DFT results

Compound  Symmetry  Case  Method  Remark  Result
ordered Hf0.5Zr0.5O2  I41md  bismuth on the hafnium site, 1 in 4  LDA  -  net spin magnetic moment per cell 0.999 Bohr magnetons; largest atomic spin magnetic moment 0.172 Bohr magnetons
pyrite-type MgO2  -  bromine on the oxygen site, 1 in 32  PBEsol  -  net spin magnetic moment per cell 1 Bohr magnetons; largest atomic spin magnetic moment 0.507 Bohr magnetons
MnSb2S4  P-1  N substituting for S (site 2 of 4), 1 in 16  r2SCAN+rVV10  not the ground state  net spin magnetic moment per cell 19 Bohr magnetons; largest atomic spin magnetic moment 4.435 Bohr magnetons
InMn2GaO6  R3  neutral indium antisite on the manganese site (site 1 of 2), 40-atom cell  r2SCAN+rVV10  -  net spin magnetic moment per cell 28 Bohr magnetons; largest atomic spin magnetic moment 4.059 Bohr magnetons
Ga2Al5N7  R3m  carbon on the nitrogen site (site 1 of 7), 14.3% C  PBEsol  doubtful  net spin magnetic moment per cell 0.210 Bohr magnetons; largest atomic spin magnetic moment 0.097 Bohr magnetons
Mg6NiO8  Fm-3m  neutral Mg interstitial, 30-atom cell  optB86b-vdW+U  -  net spin magnetic moment per cell 2 Bohr magnetons; largest atomic spin magnetic moment 1.149 Bohr magnetons
rock-salt InN  Fm-3m  neutral Co interstitial, 32-atom cell  B3LYP  doubtful: the moment doesn't fit the electron count, so bands are partly filled on this k-mesh  net spin magnetic moment per cell 1.25 Bohr magnetons; largest atomic spin magnetic moment 1.274 Bohr magnetons
H2CuFe2As2O10  P-1  Sb substituting for As, 1 in 4  AK13  not the ground state  net spin magnetic moment per cell 22 Bohr magnetons; largest atomic spin magnetic moment 4.166 Bohr magnetons
Ca3Sb2S4Te2  R-3m  arsenic on the sulfur site (next to 3 Ca and 3 Sb), 1 in 16  LDA  doubtful: the moment doesn't fit the electron count, so bands are partly filled on this k-mesh  net spin magnetic moment per cell 0.867 Bohr magnetons; largest atomic spin magnetic moment 0.106 Bohr magnetons
chalcopyrite ZnSiAs2  -  nickel on the zinc site, 1 in 8  LDA  doubtful: the moment doesn't fit the electron count, so bands are partly filled on this k-mesh  net spin magnetic moment per cell 1.18 Bohr magnetons; largest atomic spin magnetic moment 0.492 Bohr magnetons
V4PS8  F-43m  neutral vanadium vacancy defect, 26-atom cell  HSE06  doubtful  net spin magnetic moment per cell 4.076 Bohr magnetons; largest atomic spin magnetic moment 1.722 Bohr magnetons
graphite (C)  P63/mmc  cobalt on a lattice site (site 1 of 2), 3.57% Co  rev-vdW-DF2  doubtful  net spin magnetic moment per cell 0.243 Bohr magnetons; largest atomic spin magnetic moment 0.070 Bohr magnetons
Mn3Al10  P63/mmc  -  HSE06  -  net spin magnetic moment per cell 13.34 Bohr magnetons; largest atomic spin magnetic moment 2.798 Bohr magnetons
ScIn2AlN4  R-3m  neutral nitrogen vacancy defect (next to 3 In and 3 Sc), 32-atom cell  PBEsol  doubtful: the moment doesn't fit the electron count, so bands are partly filled on this k-mesh  net spin magnetic moment per cell 0.865 Bohr magnetons; largest atomic spin magnetic moment 0.079 Bohr magnetons
As5Te7I  P1  neutral iodine antisite on the tellurium site (site 3 of 7), 26-atom cell  r2SCAN+D3(BJ)  doubtful  net spin magnetic moment per cell 1 Bohr magnetons; largest atomic spin magnetic moment 0.205 Bohr magnetons
MgVO2  I41/amd  Zr substituting for V, 1 in 8  PBEsol+SOC  -  net spin magnetic moment per cell 0.973 Bohr magnetons; largest atomic spin magnetic moment 2.327 Bohr magnetons; maximum absolute m_orb over all atomic sites 0.034 Bohr magnetons